Simulation summary

pristine iridium (111) substrate, surface Ir atom (bonded to H and 9 Ir, and to Si of the adsorbate; 0.1 Å above the adsorbate-free surface's top heavy atom; one of 2 alike) beside reacted SiH2(NMe2)2 (split into C4H12N2Si (on Ir) and 2 × H (on Ir)), θ = 0.98 nm⁻²
functional: r²SCAN ΔSCF on r²SCAN+rVV10 geometries
remark: its lab check passed, but had no case like this; other products may be lower
core-level Ir 4f7/2 binding energy (from the Fermi level, calibrated to one measured line): 60.51 eV
core-level Ir 4f7/2 binding-energy shift (relative to the substrate's own line): -0.30 eV
initial-state part of the Ir 4f7/2 shift (relative to the substrate's own line): -0.50 eV
final-state (screening) part of the Ir 4f7/2 shift (relative to the substrate's own line): 0.20 eV